Computed values

amorphous SiO2 with 4.1 OH per nm², reaction O-H* + Mo(NtBu)2(NMe2)2 → O-Mo(NtBu)2(NMe2)* + HNMe2 (Mo(NtBu)2(NMe2)2 = bis(tert-butylimido)bis(dimethylamido)molybdenum) at a full inhibitor layer of (dimethylamino)trimethylsilane (bound by SiMe3(NMe2) + H* → SiC3H9* + C2H7N; 2.8 per nm²), less one molecule per cell,, 1.45 nm² cell, gas at 10 Pa
functional: transition-state theory on r2SCAN+rVV10
remark: not checked against measurements; one patch of a glass that a learned potential made; the slab has a lower form; with estimated vibrations
Arrhenius Ea of the reaction from the adsorbed state at 250 °C: 0.16 eV
log10 of the pre-exponential factor for the reaction from the adsorbed state in s⁻¹ at 250 °C: 11.3
base-10 logarithm of the unimolecular rate constant from the adsorbed state in s⁻¹ at 250 °C: 9.8
log10 kr (reverse reaction, kr in s⁻¹) at 250 °C: 8.4
log10 of the reaction probability at 250 °C: -3.9